First-principles data

Q: What does HSE06 hybrid DFT give for CsKAg2TiTe4 [Pma2, #28] (remark: doubtful: it includes the strain energy of another functional's geometry)?
A: The mixing energy relative to Cs2Ag2TiTe4 and K2Ag2TiTe4 in the P42/mcm structure is 2.757 meV/atom.